Computed values

At the rev-vdW-DF2 level, Si/Ti-terminated TiSi(210) with one Ti atom 5.1 Å below the surface replaced by Ru (axes b < c < a) shows a h_Ru above the clean-surface top atomic plane of -5.14 Å, a shift of Ru from its lattice site of 0.03 Å, a Ru–Si NN distance of 2.51 Å, a partial charge on Ru from Bader analysis of -0.61 e and a Δr_max (host atoms) of 0.11 Å.